DFT results

Mg5SSe4 (Imm2); WC; calculated E_gap: 2.40 eV